S on O's site near the interface of amorphous HfO2 on monolayer WS2, 6.0 Å into the amorphous HfO2 from interface 1, at a site bonded to 3 Hf
functional: HSE06+D3(BJ)
remark: one site in one model; one charge is only metastable; this method missed its lab check; includes rebonding
optical (+1 → 0) transition level above the monolayer WS$_{2}$ VBM: 1.17 eV
Franck-Condon shift in the final state of the +1 → 0 charge transition: 1.18 eV
mass-weighted distortion ΔQ (+1/0): 5.6 amu^½ Å

bare rutile TiO2(110), ligand transfer O* + MoF6 → O-MoF5* + F*, which hands F to a top Ti atom (originally bonded to 5 O), 1.15 nm² cell
functional: r2SCAN+rVV10
remark: not checked against measurements; sensitive to the slab's thickness
reaction energy relative to the separated reactants: -1.80 eV
product energy relative to the isolated reactants, at the most favourable site found: -2.12 eV

the reaction Cu(dmap)2* → Cu(CH3N(CH3)CH2CH(CH2)O)(dmap)* + H* on Al-terminated θ-CuAl2(001), dmap: 1-dimethylamino-2-propoxide
functional: harmonic transition-state theory on rev-vdW-DF2
remark: this method missed its lab check on barriers; a bond is so stretched that an adsorbate may be little more than its pieces
log10 k$_{f}$(200 °C) in s⁻¹: -4.5
log10 k$_{f}$(300 °C) in s⁻¹: -1.4
log10 k$_{f}$(400 °C) in s⁻¹: 0.8

gaseous BH(OEt), name: ethoxohydridoboron
functional: G0W0@ωB97X-D3(BJ)//ωB97X-D3(BJ)
remark: not checked against measurements
ionization energy of occupied level 13, counted from the highest, degenerate levels grouped: 21.4 eV
ionization energy of occupied level 14, counted from the highest, degenerate levels grouped: 24.9 eV
ionization energy of occupied level 15, counted from the highest, degenerate levels grouped: 32.3 eV

clean Mo(110) surface, band of the antisymmetric C-H stretch of CH3 bonded to Mo and Si (2 modes per cell) at the reacting site before the step F* + SiMe3* → SiMe3F (earlier: SiMe3F dissociates at its bond to F), supercell cross-section 1.1 nm²
functional: GGA-PBEsol
average bond length for the stretching mode: 1.103 Å

ordered Hf$_{0.5}$Zr$_{0.5}$O$_{2}$ (Cmmm), phosphorus atom occupying an oxygen lattice site, Wyckoff site 4g with 1 Hf and 2 Zr neighbors at an average distance of 2.10 Å
functional: HSE06 hybrid DFT
nearest-neighbour P–O distance, charge state +7: 1.54 Å
Δr(P) from the lattice site, q = +7: 1.85 Å

bare α-quartz SiO2(0001), closed by siloxane bridges, reaction GaMe3 → GaMe2* + Me* (dissociative adsorption), 1.44 nm² cell
functional: r2SCAN+rVV10
remark: so low a frequency is only rough
lower bound on the imaginary barrier frequency ω‡: 167 1/cm

BaTiO$_{3}$ (perovskite, 8 f.u. cell, 2 Nd in place of Ba, 2 Al in place of Ti), quasi-random site occupation (one cell), zero-stress geometry
functional: GGA-PBEsol
remark: not checked against measurements
energy of formation from the perovskites, 0.75 BaTiO$_{3}$ + 0.25 NdAlO$_{3}$: 162.9 meV per formula unit

bare CoSi$_{2}$(111) slab whose topmost trilayer is Si–Co–Si, Si atom (in I2Si; bonded to 2 I, and to Co and Si of the surface) of reacted SiI4 (split into I2Si (on Co and Si) and 2 × I (on Co and Si)), coverage 0.91 × 10¹⁴ cm⁻²
functional: r2SCAN ΔSCF on r2SCAN+rVV10 geometries
remark: not checked against measurements; other products may be lower
shift in Si 2p3/2 core ionisation energy (binding energy plus adsorbate-free surface work function) relative to silicon attached to 4 I in SiI$_{4}$ gas: -3.38 eV
initial-state Si 2p3/2 binding energy shift (vs. Si bound to 4 I in gaseous SiI$_{4}$, work function of the adsorbate-free surface added): -0.73 eV
final-state (FS) term of the Si 2p3/2 CLS (ref. Si bound to 4 I in SiI$_{4}$ gas, adsorbate-free surface WF added): -2.65 eV

hexagonal Pd$_{2}$Si (palladium silicide) (P-62m), sodium atom occupying a silicon lattice site, most stable of the symmetry-inequivalent sites, chemical-potential limits from the pure elements or the onset of spontaneous vacancies, other compounds neglected
functional: RPBE on r2SCAN geometries
remark: not checked against measurements
dissolution energy of Na from bulk Na (Pd-rich): -0.25 eV
dissolution energy of Na from bulk Na (Si-rich): 1.73 eV

Ta adatom on Pd(100)
functional: RPBE
remark: the same calculation in r2SCAN+rVV10 missed its lab check on metal adatoms; the adatom is metastable, as it's lower once it enters or rearranges the surface; the program warned about an electronic state; the slab's magnetism may be an artefact
adatom binding energy relative to the free atom (negative = bound): -7.800 eV

elementary step CNH$_{2}$* → NH$_{2}$* + C* on RuAl(110) with mixed Al/Ru termination
functional: rev-vdW-DF2
remark: this method missed its lab check
forward activation barrier from the adsorbed reactant: 1.24 eV